DFT results

monoclinic HfO2 (P21/c), La on Hf's site next to Y on Hf's site, charge -1, spin 1/2, about C1 symmetry, nucleus: Hf with 7 O at 2.04 to 2.22 Å, 3.0 Å from the atom with the most spin by HSE (remark: this charge is never the stable one) → local spin population from Voronoi analysis -0.005 electrons, atomic d spin population ρ_d (PAW sphere) -0.004 electrons